RbAsF6 (space group R-3), (11-20) surface, 7.6 Å film by PBEsol -> electron affinity 4.08 eV